Task: estimate the hybrid DFT (HSE06) result for substitutional oxygen on the selenium site adjacent to substitutional phosphorus on the selenium site (O_Se–P_Se) in 2H-tungsten(IV) selenide (2H polytype, experimental lattice, charge 0, C1 symmetry).
Answer: mean O–W distance (defect O to 3 W neighbours) 2.056 angstrom and mean P–W distance (defect P to 3 W neighbours) 2.404 angstrom